r2SCAN+rVV10 predicts that monoclinic I<sub>5</sub>SiY<sub>4</sub> (C2/m) has a DOS at the Fermi level of 0.34 per eV per atom.